Within HSE06+D3, Hf2PTe2 (space group R-3m) is found to have a net moment of 0.00 μB/atom.
calcium gadolinium gold germanide (CaGdAu2Ge2) (space group P3m1) was studied in r²SCAN, where its net moment equals 0.00 μB/atom.
Within r2SCAN+rVV10, cobalt tantalum telluride (CoTaTe) (space group P4/nmm) (remark: the magnetic order is undecided) is found to have a net moment of 0.15 μB/atom.
CoPS (space group Pca21) was studied in PBE, where its net moment equals 0.00 μB/atom.
Li2PtS2 (space group C2/m) was studied in r2SCAN+D4, where its net moment equals 0.00 μB/atom.
Within HSE06, rubidium copper chloride (RbCu2Cl3) (space group Cmcm) is found to have a net moment of 0.00 μB/atom.
Within r2SCAN+U+rVV10, Mn2Li11Br2Cl13 (space group Immm) is found to have a net moment of 0.00 μB/atom.
Within PBE0, barium thorium oxide (BaThO3) (space group Imma) is found to have a net moment of 0.00 μB/atom.
Within PBE, intermetallic IrAl2 (space group Fm-3m) is found to have a net moment of 0.00 μB/atom.
CoSr2O2Br2 (space group I4/mmm) was studied in r²SCAN, where its net moment equals 0.00 μB/atom.
CsBC2O6 (space group Cc) was studied in PBE, where its net moment equals 0.00 μB/atom.
sodium yttrium beryllium sulfide (NaYBeS3) (space group Cmcm) was studied in HSE06, where its net moment equals 0.00 μB/atom.
intermetallic Na2AuBi (space group P63/mmc) was studied in r²SCAN, where its net moment equals 0.00 μB/atom.
Within r²SCAN, IrBe5 (space group F-43m) is found to have a net moment of 0.00 μB/atom.
Within r²SCAN, PdBF7 (space group P2/c) (remark: the magnetic order is undecided) is found to have a net moment of 0.06 μB/atom.
Within r2SCAN+U+rVV10, LiTi2Cl6 (space group P-1) (remark: the magnetic order is undecided) is found to have a net moment of 0.33 μB/atom.